{"compound": "ordered GaSe0.5S0.5", "system": "neutral missing Se atom in a sheet, 36-atom cell", "method": "HSE06@PBE", "computed width of the largest electronic gap close to EF [eV]": 1.490, "computed gap between the highest occupied and lowest unoccupied levels [eV]": 1.490}
{"compound": "Zn2Mn3O8", "space_group": "P63mc", "system": "Ag replacing Zn (4-fold site), 1 in 4", "method": "HSEsol", "computed width of the largest electronic gap close to EF [eV]": 1.034, "computed gap between the highest occupied and lowest unoccupied levels [eV]": 0.000, "M_tot per cell [Bohr magnetons]": 17, "maximum site-projected spin moment [Bohr magnetons]": 3.040}
{"compound": "15R-SiC", "space_group": "R3m", "system": "N substituting for C (site 4 of 5), 5% N", "lab value": "undoped SiC (15R, R3m): band gap = 3.0 eV (indirect)", "method": "DFT (PBE)", "computed width of the largest electronic gap close to EF [eV]": 1.416, "computed gap between the highest occupied and lowest unoccupied levels [eV]": 0.000}
{"compound": "ordered Cd0.5Zn1.5SnO4", "space_group": "Imm2", "system": "neutral Sn self-interstitial, 28-atom cell", "method": "vdW-DF-cx", "computed width of the largest electronic gap close to EF [eV]": 0.577, "computed gap between the highest occupied and lowest unoccupied levels [eV]": 0.577}